First-principles data

α-Ge₃N₄ was studied in r2SCAN+rVV10, where its shear modulus μ equals 98 GPa and its modulus of elasticity equals 251 GPa. In the lab, Ge3N4 (γ, spinel, Fd-3m) shows a shear modulus of 141 GPa (nanoindentation).

Within r2SCAN+U, Ba₂ZnV₂O₈ (No. 14) is found to have a shear modulus μ of 28 GPa and a modulus of elasticity of 75 GPa.

Within r2SCAN, cubic Ti₂C is found to have a shear modulus μ of 80 GPa and a modulus of elasticity of 203 GPa.

MnPd₅ (No. 65) was studied in r2SCAN, where its shear modulus μ equals 62 GPa and its modulus of elasticity equals 166 GPa.

Within r2SCAN+rVV10, hexagonal Sb₂Te (No. 164) is found to have a shear modulus μ of 23 GPa and a modulus of elasticity of 58 GPa.

K₂V₃O₈ fresnoite was studied in r2SCAN+U, where its shear modulus μ equals 19 GPa and its modulus of elasticity equals 50 GPa.

Within r2SCAN, L12 Pt₃Cd is found to have a shear modulus μ of 54 GPa and a modulus of elasticity of 150 GPa.

Ba₄CoO₆ (No. 167) was studied in r2SCAN+rVV10, where its shear modulus μ equals 44 GPa and its modulus of elasticity equals 113 GPa.

MnCd15Sn16As24P8 (P1) was studied in r2SCAN+rVV10, where its shear modulus μ equals 27 GPa and its modulus of elasticity equals 70 GPa.

vacancy-ordered double perovskite Cs₂HfI₆ was studied in r2SCAN, where its shear modulus μ equals 6 GPa and its modulus of elasticity equals 14 GPa.

Within r2SCAN+rVV10, Mn3FeCo4 (P4/mmm) is found to have a shear modulus μ of 122 GPa and a modulus of elasticity of 307 GPa.

Within r2SCAN+rVV10, LaCuTeS (No. 14) is found to have a shear modulus μ of 37 GPa and a modulus of elasticity of 94 GPa.

Ge2TeSe (Pm) was studied in r2SCAN, where its shear modulus μ equals 21 GPa and its modulus of elasticity equals 51 GPa.

Within r2SCAN, TiMo₂C₂ (No. 15) is found to have a shear modulus μ of 153 GPa and a modulus of elasticity of 379 GPa.

LuRh2Tl (Fm-3m) was studied in r2SCAN, where its shear modulus μ equals 59 GPa and its modulus of elasticity equals 156 GPa.

Within r2SCAN+rVV10, CsHg₂ (No. 74) is found to have a shear modulus μ of 6 GPa and a modulus of elasticity of 16 GPa.

Within r2SCAN, alpha-Bi₂Sn₂O₇ (No. 9) is found to have a shear modulus μ of 61 GPa and a modulus of elasticity of 156 GPa.

ordered Zr₀.₇₅Ti₀.₂₅N (No. 166) was studied in r2SCAN, where its shear modulus μ equals 164 GPa and its modulus of elasticity equals 408 GPa.

Within r2SCAN+U+rVV10, CuV(PO₄)₂ (No. 11) is found to have a shear modulus μ of 45 GPa and a modulus of elasticity of 111 GPa.

Within r2SCAN+U, Tl₃MnO₄ (No. 173) is found to have a shear modulus μ of 8 GPa and a modulus of elasticity of 19 GPa.

HgTi₃N₂ (No. 194) was studied in r2SCAN, where its shear modulus μ equals 111 GPa and its modulus of elasticity equals 277 GPa.

Within r2SCAN, Ti₄CN₃ (No. 166) is found to have a shear modulus μ of 205 GPa and a modulus of elasticity of 498 GPa.

PN9S (P21/c) was studied in r2SCAN+rVV10, where its shear modulus μ equals 6 GPa and its modulus of elasticity equals 14 GPa.

Within r2SCAN, TbFe₂Al (No. 164) is found to have a shear modulus μ of 51 GPa and a modulus of elasticity of 129 GPa.